crystal & space group & functional & ΔE$_f$ [eV/atom] & observed \\
\hline
Mn$_8$FeGe & P2$_1$ & DFT (r2SCAN) & 0.01 & - \\
Cr3(PO4)2 & C2 & r²SCAN+U+rVV10 & -2.23 & - \\
CoMn$_2$F$_6$ & P2$_1$/c & r²SCAN+U & -2.75 & - \\
NaBC$_2$O$_6$ & I$\bar{4}$2d & DFT (r2SCAN) & -1.76 & - \\
NiAsP & P2$_1$3 & DFT (r2SCAN) & -0.33 & - \\
Y$_2$ZnSnBi & P6$_3$/mmc & DFT (r2SCAN) & -0.86 & - \\
Cs$_2$IrH$_5$ & P4/mmm & DFT (r2SCAN) & -0.31 & - \\
WNi$_4$Be & C2/m & DFT (r2SCAN) & -0.06 & - \\
RbAgF6 & R-3 & DFT (r2SCAN) & -1.52 & - \\
Na$_3$LiPd$_2$Hg$_2$ & I$\bar{4}$2d & DFT (r2SCAN) & -0.24 & - \\
Rb$_2$CdO$_2$ & Pbcn & DFT (r2SCAN) & -1.25 & - \\
Mg$_2$TiRh$_5$B$_2$ & P4/mbm & DFT (r2SCAN) & -0.69 & - \\
YCdPb & P63mc & DFT (r2SCAN) & -0.40 & - \\
Tl$_2$CdO$_2$ & R$\bar{3}$m & r²SCAN+rVV10 & -0.93 & - \\
LiTiIrO4 & Imma & DFT (r2SCAN) & -2.16 & - \\
TiCrF₆ & P1̄ & r²SCAN+U & -3.37 & - \\
Pt2SeBr2 & I-4m2 & r²SCAN+rVV10 & -0.33 & - \\
Fe$_2$Os & P$\bar{3}$m1 & DFT (r2SCAN) & 0.09 & - \\
BOF & Pmn2$_1$ & r²SCAN+D4 & -2.74 & B3O3F3 (phase not stated): formation enthalpy = -2454 kJ/mol, or -2.826 eV/atom (298.15 K, solution calorimetry) \\
Sb$_3$AsO$_6$ & R$\bar{3}$m & r²SCAN+D4 & -1.40 & - \\
MnPd$_2$F$_6$ & P312 & r²SCAN+U & -1.91 & - \\
Na$_5$Hg$_2$ & Ibam & DFT (PBE) & -0.18 & Na5Hg2 (phase not stated): formation enthalpy = -0.139 eV/atom \\
Rh$_5$Be$_4$Si & R$\bar{3}$m & DFT (r2SCAN) & -0.79 & - \\
Zn$_2$PtO$_4$ & Imma & DFT (r2SCAN) & -1.22 & - \\